Calculated properties

compound & symmetry & case & functional & remark & result \\
\hline
Cd2SiAs2Br2 & P-4m2 & - & r2SCAN+rVV10 & - & V/N 27.4 Å³/atom \\
KCr2Te4 & No. 166 & - & r2SCAN+rVV10 & - & energy cost of exfoliation per unit area (ΔE_exf) 30.9 meV Å⁻²; exfoliation energy excluding the vdW contribution 14.7 meV Å⁻² \\
Ba4Sr5B6N12 & No. 215 & - & DFT-r2SCAN & - & electronic contribution to the dielectric constant from r2SCAN 4.00 \\
Mg2Fe3Ni9P7 & P-6 & - & DFT-r2SCAN & - & incompressibility 148 GPa \\
Pt2ZrAl(11-21) surface & No. 194 & - & DFT-PBEsol & - & surface energy 2.21 J/m^2 \\
Li3LaAs2(0001) surface & No. 166 & - & DFT-r2SCAN & - & surface energy 0.10 J/m^2 \\
Ba2PdGeSi2 & No. 25 & - & r2SCAN+rVV10 & - & theoretical energy gap 0.00 eV \\
Hf6N5 & No. 12 & - & DFT-r2SCAN & - & surface energy for the energetically favored orientation and termination 1.63 J/m^2; work function Φ for the most stable facet and termination 2.61 eV \\
BSb & F-43m & interstitial H & r2SCAN+rVV10, against HSE06's band edges & - & donor ionization energy 0.80 eV; acceptor level above the VBM 0.62 eV; energy separation between the deepest defect level and the nearest band edge 0.61 eV; formation energy of interstitial H⁺ with the Fermi level at the valence band maximum 2.03 eV \\
CaAgP & No. 194 & - & DFT-PBEsol & - & theoretical minimum vertical gap between the valence and conduction bands 0.18 eV \\
Zr3Pt2CuIn2Sb(51-2) surface & No. 8 & - & DFT-r2SCAN & may be polar & surface energy 1.80 J/m^2 \\
Hf2GeB2 & No. 187 & - & DFT-r2SCAN & - & total magnetic moment per atom 0.00 μB per atom \\
SrScTi3SiN3(010) surface & No. 63 & - & DFT-r2SCAN & - & workfunction 2.54 eV \\
alpha-Ga2O3 & - & gap: G0W0 & G0W0@r2SCAN & - & theoretical G0W0 direct quasiparticle gap 5.49 eV \\
V7Mn6Fe2 & P2/m & - & DFT-r2SCAN & - & density 6.81 g/cc; E_hull (compound itself excluded from the hull) 234 meV atom⁻¹; E_coh per atom 4.07 eV per atom; Fermi-level density of states 0.96 per eV per atom \\
NaLiMgSiTe4 & No. 82 & - & DFT-r2SCAN & - & incompressibility 24 GPa \\
alpha-SnS & Pnma & - & DFT-r2SCAN & - & total magnetic moment per atom 0.00 μB per atom \\
Pd12Cu3Sn4 & P63/m & (0001) surface, slab: large & DFT-r2SCAN & - & r²SCAN adsorption energy of H -0.51 eV; r²SCAN adsorption energy of S -1.43 eV; E_ads(H) − E_ads(S) (r2SCAN) 0.92 eV \\
Li16Zn8Al16Se37S2 & P1 & - & DFT-r2SCAN & - & formation enthalpy -1.15 eV per atom \\
Mg4RuRh6P6 & No. 229 & - & DFT-PBEsol & - & formation enthalpy -0.83 eV per atom \\
KHf2N3 & No. 194 & - & DFT-r2SCAN & - & formation enthalpy -1.63 eV per atom \\
CaY2HfSe6 & C2/m & - & r2SCAN+rVV10 & - & modulus of rigidity 27 GPa; elastic modulus (E) 66 GPa \\
Cd6SnSe4S4 & No. 111 & - & r2SCAN+rVV10 & - & modulus of rigidity 15 GPa; elastic modulus (E) 42 GPa \\
Ac2Mo3O12(11-1) surface & No. 15 & - & DFT-r2SCAN & - & surface energy 0.54 J/m^2 \\
BaHgS2 & No. 140 & - & DD-r2SCANH with spin-orbit coupling & - & DD-r2SCANH minimum direct gap minus fundamental gap 0.10 eV \\
Ta3Co3Sb4 & No. 220 & - & DFT-HSE06 & - & theoretical energy gap 0.69 eV \\
MnCo4Ga3 & Pmmm & - & DFT-r2SCAN & - & rms Fermi velocity 3.91 10⁵ m/s; plasma frequency for light polarized along a 3.94 eV; plasma frequency for light polarized along b 3.65 eV; unscreened plasma frequency along c 2.32 eV \\
NbGe2 & No. 63 & - & DFT-r2SCAN & - & minimum anti-site pair energy 2.32 eV \\
WGe & No. 123 & - & DFT-r2SCAN & - & density 13.99 g/cc; E_hull (compound itself excluded from the hull) 125 meV atom⁻¹; E_coh per atom 5.80 eV per atom; Fermi-level density of states 0.29 per eV per atom \\
YFe24Ni23 & No. 69 & - & DFT-PBEsol & - & total magnetic moment per atom 1.56 μB per atom \\
K8H2(OH) & No. 129 & - & r2SCAN+rVV10 & - & V/N 43.6 Å³/atom \\
Zr3InC & No. 221 & - & DFT-r2SCAN & - & formation enthalpy -0.65 eV per atom \\